First-principles data

aluminum arsenate (AlAsO4) (Cmmm) by PBEsol (remark: without LO-TO splitting) -> highest-frequency Γ mode without LO–TO splitting 822 cm^-1
TiCrNiAl (F-43m), under uniaxial strain of +2.4% in the [001] direction, other dimensions fixed by LDA -> magnetic moment per atom 0.71 μ_B/atom